Within HSE06@PBE, the (010) face of BaNCSCl (P2_1/m) (thickness t = 7.0 Å) is found to have an ionization potential of 6.1 eV.

The (11-20) surface of SnSi3C2Ge2 (P3m1) (9.1 Å film) was studied in PBE, where its ionization potential equals 4.4 eV.

Within WC, the (11-20) face of YCuOS (R3m) (thickness t = 7.6 Å) is found to have an ionization potential of 4.1 eV.

A 2D form of Ga2Al2Te2SeS was studied in PBEsol+D3 (remark: doubtful), where its ionization potential equals 5.7 eV.

Within PBE, the (11-20) face of GeSnSTe (R3m) (thickness t = 8.3 Å) is found to have an ionization potential of 4.8 eV.

Within WC, the (0001) face of beta-Ge3N4 (thickness t = 6.2 Å) is found to have an ionization potential of 6.2 eV.

The (110) face of LiNaSe (F-43m) (thickness t = 4.6 Å) was studied in PBEsol (remark: doubtful: the cells may differ in a second way, such as a distortion that only some of them made, so their differences needn't come from the stated change), where its ionization potential equals 4.3 eV.

The (110) face of chalcopyrite SnMgP2 (thickness t = 6.3 Å) was studied in revTPSS, where its ionization potential equals 5.4 eV.

The (111) face of diamond cubic Sn (15.1 Å slab, dangling bonds saturated with H) was studied in r²SCAN+rVV10, where its ionization potential equals 4.6 eV.

The (11-20) surface of MgZn2O3 (P3m1) (6.5 Å film) was studied in r²SCAN+D3(BJ)-ATM, where its ionization potential equals 5.8 eV.

Within WC, the (001) face of tetragonal NbLaO4 (thickness t = 5.7 Å) is found to have an ionization potential of 6.6 eV.

Within PBE0@PBE, a sheet of beta-MgCl2 (P-3m1) (4 layers) is found to have an ionization potential of 9.4 eV.

Within HSE06@PBE, a 2D form of SnPb3O4 (Pmm2) (2-layer slab) (remark: doubtful) is found to have an ionization potential of 5.3 eV.

Within PBE, the (11-20) face of Ge2STe (R3m) (thickness t = 4.0 Å) is found to have an ionization potential of 4.9 eV.

A 2D form of Sn2TiZrS8 was studied in RPBE, where its ionization potential equals 6.4 eV.

The (11-20) face of CdPbSeTe (R3m) (thickness t = 6.4 Å) was studied in LDA, where its ionization potential equals 5.1 eV.

Within PBEsol, a 2D form of ReNa2I3Br3 is found to have an ionization potential of 6.0 eV.

A 2D form of GaInSeTe (Cm) (1L) was studied in PBE+D3(BJ), where its ionization potential equals 5.4 eV.

Within PBE, the (11-20) face of ZnCdSe2 (P3m1) (thickness t = 8.4 Å) is found to have an ionization potential of 5.8 eV.

The (11-20) face of HgCdSTe (P3m1) (thickness t = 8.7 Å) was studied in PBE, where its ionization potential equals 5.5 eV.

The (11-20) face of Al2Ga2InSb5 (R3m) (thickness t = 8.8 Å) was studied in LDA, where its ionization potential equals 4.8 eV.

The (0001) face of MgGeO3 ilmenite (thickness t = 9.2 Å) was studied in PBE+rVV10L, where its ionization potential equals 5.8 eV.

The (11-20) face of Hg2STe (P3m1) (thickness t = 8.8 Å) was studied in HSE06, where its ionization potential equals 5.8 eV.

Within HSE06, the (11-20) face of Ga2In2P3As (R3m) (thickness t = 8.2 Å) is found to have an ionization potential of 5.6 eV.

Within PBEsol, the (11-20) face of AlInAsSb (R3m) (thickness t = 8.6 Å) is found to have an ionization potential of 4.9 eV.

A 2D form of PAsO4 (Pnma) (2-layer slab) was studied in rev-vdW-DF2, where its ionization potential equals 8.9 eV.

A 2D form of Al6Te3SeS2 was studied in PBEsol (remark: doubtful), where its ionization potential equals 5.0 eV.

Within PBE+D3(BJ), a sheet of CaH4CdO4 (P2/m) (2 layers) is found to have an ionization potential of 4.6 eV.

Within r2SCAN, the (11-20) face of AlGaScN3 (P3m1) (thickness t = 4.8 Å) is found to have an ionization potential of 4.6 eV.

The (110) face of B2 CsI (thickness t = 9.6 Å) was studied in LDA, where its ionization potential equals 5.1 eV. In experiments on CsI (Pm-3m), the ionisation energy is 6.45 eV (photoelectric threshold).

A 2D form of Ga6Te2SeS3 was studied in HSE06@PBE (remark: doubtful), where its ionization potential equals 6.2 eV.

The (110) surface of zinc-blende SiGe (F-43m) (5.9 Å film, hydrogen-capped) was studied in PBEsol, where its ionization potential equals 4.7 eV.